Task: estimate the r2SCAN meta-GGA result for Sn8Cd3Be4RuP16 (space group I-4, No. 82).
Answer: net moment 0.00 μB/atom

Task: estimate the DFT (PBEsol) result for Ru32Mg31SbP32 (space group Cm, No. 8).
Answer: density 6.08 g/cm³, energy above competing phases 17 meV/atom and states at Fermi level 0.42 per eV per atom

Task: estimate the r2SCAN meta-GGA result for the (111) surface of calcium tetraboride (CaB4) (space group P4/mbm, No. 127).
Answer: work function 3.34 eV

Task: estimate the r2SCAN meta-GGA result for ZnNdCsTe3 (space group Cmcm, No. 63).
Answer: energy of formation -1.33 eV/atom

Task: estimate the r2SCAN+rVV10 result for the (01-1) surface of Hf5NaTe10 (space group P-1, No. 2) (alternative termination).
Answer: surface energy 0.21 J/m2

Task: estimate the r2SCAN meta-GGA result for the (021) surface of TiGeSi (space group Cmcm, No. 63).
Answer: work function 4.69 eV

Q: What does r2SCAN+rVV10 give for Ga2Ag2Te3Se (space group C2, No. 5)?
A: The volume is 28.6 Å³/atom.

Q: What does r2SCAN+U give for Fe7Zn2O12 (space group I41/amd, No. 141)?
A: The free energy of adsorbed OH is 0.74 eV, the overpotential of oxygen evolution is 0.72 V, the free energy of the step from OH to O is 1.95 eV and the distance from 1.6 eV of the free energy of the step from OH to O is 0.35 eV.

Q: What does HSE06+D3 give for SnHgAg2TeSe3 (space group P1, No. 1)?
A: The calculated band gap is 0.65 eV.

Task: estimate the r2SCAN meta-GGA result for a dilute H impurity in Al3V12C8 (space group P63/mcm, No. 193).
Answer: heat of solution of H on C's site -0.16 eV, heat of solution of H on C's site at saturation 0.28 eV and change of volume by one atom of H on C's site -2.8 Å³

Task: estimate the r2SCAN meta-GGA result for Al3NiHf2 (space group R-3m, No. 166).
Answer: largest atomic moment 0.39 μB, magnetisation 0.00 T, size of the spin polarisation at Fermi level 0.00 % and lead of parallel spins over the best other order -12 meV per magnetic atom

Task: estimate the r2SCAN meta-GGA result for Co3OsO8 (space group Immm).
Answer: bulk modulus 273 GPa